{"formula": "dimethylaluminium chloride adsorbed on adsorbate-free Ti(0001)", "case": "coverage 0.84 per nm², reacted: split into AlCH3 (on Ti), CH3 (on Ti) and Cl (on Ti), 1 Al-C and 1 Al-Cl bonds opened", "xc": "vdW-DF2", "remark": "the same calculation in r2SCAN+rVV10 missed its lab check; counts from the monomer, though the vapour can be largely dimers; other products may be lower", "ΔE_ads, reactive, from the gas phase (exothermic < 0) [eV]": -3.20}
{"formula": "the gas-phase reaction Fe(C2Me2)(CO)4 → Fe(CO)4 + butyne", "case": "C2Me2: 2-butyne, butyne: 2-butyne", "xc": "a collision-limit estimate on ωB97M(2)//PBE0-D3(BJ)", "remark": "not checked against measurements; far from the other functionals; a ground state's spin is unsure", "log10 of an upper bound on the high-pressure rate constant in s⁻¹ at 200 °C": -2.4, "log10 of an upper bound on the high-pressure rate constant in s⁻¹ at 300 °C": 1.5, "log10 of an upper bound on the high-pressure rate constant in s⁻¹ at 400 °C": 4.2}